Simulation summary

r2SCAN run on Ni2Al3 (P-3m1), Y on Ni's site finished: local magnetic moment on Y = 0 μ_B, relaxation volume ΔV_rel = 15.4 Å^3, shortest yttrium-nickel distance = 2.68 Å, shortest yttrium-aluminum distance = 2.75 Å